Simulation summary

CoFeNi in P3m1, #156 by MEAM (force field) -> volume 11 Å3/atom